First-principles data

[PET-MAD-S 1.6 (machine-learned potential)] tetragonal Ba-Au-Zn-Ga compound Ba2Au4Zn3Ga in P-4m2, neutral missing zinc atom (VZn) (5-fold site), 30-atom cell, from the pure elements: ΔEf = 0.73 eV
[MACE-MPA-0 (machine-learned potential)] orthorhombic Ti-Nb-W-Al compound TiNb2WAl12 in Cmm2, neutral niobium-on-aluminum antisite defect (NbAl) (next to 8 Al, 1 Nb, 1 Ti and 2 W), 48-atom cell, from the pure elements: ΔEf = 1.39 eV
[PET-MAD-S 1.6 (machine-learned potential)] Ag2HgSe2 in C2/m, neutral Hg interstitial, 35-atom cell, from the pure elements: ΔEf = 0.89 eV
[r2SCAN] rhombohedral barium copper silicide BaCu2Si in R-3m, neutral missing silicon atom (VSi), 32-atom cell, from the pure elements: ΔEf = 2.66 eV